{"compound": "Ge(OH)F₂-OSiH₃ + HF + H₃O⁺ reaction (aqueous, Ge-O cleavage, SiGe oxide cluster model)", "system": "3 further explicit waters, etchant at 1 mol/L, its parts already together, associative path", "method": "r2SCAN-D4/SMD//B3LYP-D4", "remark": "this method missed its lab check", "ΔG_PC relative to isolated reactants (T = 25 °C) [kJ/mol]": -24.6}
{"compound": "aqueous cleavage of the Ge-O bond of GeH2(GeH3)-OH (a cluster model of germanium) by F⁻", "system": "3 further explicit waters, etchant at 1 mol/L, associative path", "method": "LC-ωPBE-D3(BJ)/SMD//B3LYP-D4", "remark": "this method missed its lab check", "ΔG_PC relative to isolated reactants (T = 25 °C) [kJ/mol]": 89.4}
{"compound": "the aqueous cleavage of the Ti-O bond of TiF3-OTi(OH)3 (a cluster model of TiO2) by H3PO4", "system": "3 further explicit waters, etchant at 1 mol/L, a path on which the metal first binds the new group", "method": "LC-ωPBE-D3(BJ)/SMD//B3LYP-D4", "remark": "this method missed its lab check; includes the metal's uptake of water; the metal may hold too few waters; forms with a further bridge, which can be much lower, were left out", "ΔG_PC relative to isolated reactants (T = 25 °C) [kJ/mol]": -25.3}
{"compound": "wet-etch reaction in which aqueous OH⁻ breaks the Si-Si bond of silicon modeled as a SiH(SiH₃)₂-SiH₃ cluster", "system": "1 further explicit water, etchant at 1 mol/L, associative path", "method": "ωB97M-V/C-PCM//B3LYP-D4", "remark": "this method missed its lab check; with so few waters the separated reactants lie too high, so the etchant seems too reactive", "ΔG_PC relative to isolated reactants (T = 25 °C) [kJ/mol]": -81.1}
{"compound": "aqueous cleavage of the Si-O bond of Si(OH)-O at a corner of the prism Si6O9, on the edge between its two triangles, whose other corners bear H (a cluster model of SiO2) by water (helped by H3PO4)", "system": "3 further explicit waters, etchant at 1 mol/L, associative path", "method": "ωB97M-V/SMD//B3LYP-D4", "remark": "this method missed its lab check", "ΔG_PC relative to isolated reactants (T = 25 °C) [kJ/mol]": 24.2}
{"compound": "Ta-O bond breaking by F⁻(aq) in Ta₂O₅ modeled as a TaO(OH)₂-OTaO(OH)₂ cluster", "system": "6 further explicit waters, etchant at 1 mol/L, a path on which the metal first binds the new group", "method": "ωB97M-V/SMD//B3LYP-D4", "remark": "this method missed its lab check; includes the metal's uptake of water; the metal may hold too few waters; forms with a further bridge, which can be much lower, were left out", "ΔG_PC relative to isolated reactants (T = 25 °C) [kJ/mol]": -108.3}
{"compound": "aqueous reaction of water with the SiO₂ model cluster SiF₃-OSi(OH)F₂ that breaks the Si–O bond", "system": "3 further explicit waters, in pure water, associative path", "method": "r2SCAN-D4/SMD//B3LYP-D4", "remark": "this method missed its lab check", "ΔG_PC relative to isolated reactants (T = 25 °C) [kJ/mol]": -6.9}